Calculated properties

* titanium tantalum antimonide Ti2TaSb (No. 131), neutral titanium-on-antimony antisite defect (Ti_Sb), 32 atoms per supercell, pure elements as reference: HSE06 hybrid DFT (remark: doubtful: it includes the strain energy of another functional's geometry) formation energy 1.0 eV
* Zr4CuP (P4/mcc), B substituting for P, 1 in 4: HSE06 hybrid DFT substitution energy 2.2 eV
* YMn2B2 (I4/mmm): r2SCAN meta-GGA density of states within about 0.4 eV of the Fermi level 0.449 states/eV per atom, spin polarisation near the Fermi level -18.12 %, largest spin moment on one atom 2.207 μB
* zirconium lead oxide Zr3PbO8 (No. 121), neutral missing zirconium atom (v_Zr) (8-fold site), 24 atoms per supercell, pure elements as reference: DFT (PBEsol) formation energy 16.5 eV
* Pd-Au compound Pd3Au4 (No. 71), (010) facet, 5.9 Å thin film: r2SCAN meta-GGA mean distance to the nearest neighbour 2.803 Å, distance between the film's outermost nuclei 3.932 Å, shortest distance between two atoms 2.793 Å
* ThCr2Si2-type BaRh2As2, (101) facet, 3.8 Å thin film: DFT (PBEsol) work function 4.4 eV
* lithium copper aluminum selenide LiCuAl2Se4 (No. 121): SCAN+rVV10 volume 22 Å³/atom
* Mg-Y-Cu-Zn compound Mg3Y3CuZn2 (No. 189), (10-10) facet, 6.4 Å thin film: DFT (PBEsol) surface energy 1.3 J/m2
* Y4Sc3 (I4/mmm), (101) surface, 13.6 Å film: PET-OMAD-S (machine-learned potential) surface energy 1.0 J/m2
* HfSb2 (I4/mcm), (101) surface, 6.8 Å film: r2SCAN meta-GGA work function 4.5 eV
* Co6Hf2ZrSi6 (Fmmm), Bi substituting for Si (site 2 of 2), 1 in 18: r2SCAN meta-GGA density of states within about 0.4 eV of the Fermi level 0.521 states/eV per atom
* KGeNO (No. 29), (100) facet, 8.6 Å thin film: GAM electron affinity 2.2 eV